DFT results

At the DFT (r2SCAN) level, Ca<sub>4</sub>MgPd<sub>5</sub> (No. 123) shows a shear modulus of 23.8 GPa, a Young's modulus of 63.6 GPa, a Poisson ratio of 0.34, a density of 5.85 g/cm³, a hydrostatic bulk modulus of 65.7 GPa and a universal anisotropy index of 0.53.
According to DFT (r2SCAN), WFe<sub>4</sub>Ir (No. 216) has a colour CIELAB (L*) of 84, a colour CIELAB (a*) of -3, a colour CIELAB (b*) of 5 and a colour CIELAB (C*) of 6.